With r2SCAN+rVV10, we obtain for YAgBi2S5 in Cmc21 an exfoliation energy E$_{exf}$ with the layer frozen at its bulk geometry of 115.5 meV/Å^2, a bulk interlayer spacing of 8.62 Å and a shortest interlayer contact distance d$_{min}$ of 3.18 Å.